Computed values

1. In₂O₃ with an amorphous structure, In atom (bonded to 6 O; 2.54 Å from the defect) at interstitial H (charge +1; as a hydroxyl; nearest metals In at 2.5 Å, In at 2.6 Å, In at 2.6 Å, In at 3.0 Å and In at 3.4 Å): LAK on r2SCAN geometries (remark: such values missed their lab check, which had only other elements; a learned potential made the glass; the sign means little, as η is near 1) ¹¹⁵In C_Q -60 MHz
2. non-crystalline In-Zn oxide of metal composition In:Zn = 5:1, In atom (bonded to 6 O at 2.07 to 2.43 Å), pristine, quenched model 4: LAK on r2SCAN geometries (remark: such values missed their lab check, which had only other elements; a learned potential made the glass) ¹¹⁵In C_Q 181 MHz
3. non-crystalline In-Ga oxide of metal composition In:Ga = 2:1, In atom (bonded to 6 O; 3.26 Å from the defect) at an O vacancy with one H 4.1 Å away (charge -1; as H on metal; the missing O was bonded to 1 In and 2 Ga; the metals nearest to the vacant site are In at 1.6 Å, In at 1.6 Å, In at 2.9 Å, In at 3.2 Å and Ga at 3.5 Å): LAK on r2SCAN geometries (remark: such values missed their lab check, which had only other elements; a learned potential made the glass; metals trap two of the electrons, and in HSE06 such forms are almost never as stable as charge +1) ¹¹⁵In C_Q 242 MHz
4. non-crystalline In-Zn oxide of metal composition In:Zn = 2:1, In atom (bonded to 6 O; 2.43 Å from the defect) at interstitial H (charge -1; as a hydroxyl; nearest metals In at 2.4 Å, In at 2.6 Å, Zn at 2.7 Å, Zn at 2.7 Å and In at 2.8 Å): HSE06 on r2SCAN geometries (remark: such values missed their lab check, which had only other elements; a learned potential made the glass; it may ionize in a larger cell; metals trap two of the electrons, and in HSE06 such forms are almost never as stable as charge +1) ¹¹⁵In C_Q 115 MHz
5. a-InGaZnO₄ (cooling rate 3 K/ps), In atom (bonded to 5 O; 3.95 Å from the defect) at an O vacancy holding one H (charge -1; as H on metal; the missing O was bonded to 1 In, 1 Ga and 2 Zn; nearest metals Zn at 1.3 Å, Ga at 1.9 Å, Zn at 1.9 Å, In at 2.6 Å and Ga at 3.2 Å): r2SCAN (remark: such values missed their lab check, which had only other elements; a learned potential made the glass; it may ionize in a larger cell; metals trap two of the electrons, and in HSE06 such forms are almost never as stable as charge +1; the sign means little, as η is near 1) ¹¹⁵In C_Q 90 MHz, EFG asymmetry parameter η 0.99
6. non-crystalline In-Ga oxide of metal composition In:Ga = 3:1, In atom (bonded to 5 O and 1 H; to 6 O without the defect; 2.34 Å from the defect) at an O vacancy holding one H (charge -1; as H on metal; the missing O was bonded to 4 In; nearest metals In at 2.0 Å, In at 2.3 Å, In at 2.3 Å, In at 2.3 Å and In at 3.6 Å): HSE06 on r2SCAN geometries (remark: such values missed their lab check, which had only other elements; a learned potential made the glass; it may ionize in a larger cell; metals trap two of the electrons, and in HSE06 such forms are almost never as stable as charge +1) ¹¹⁵In C_Q 209 MHz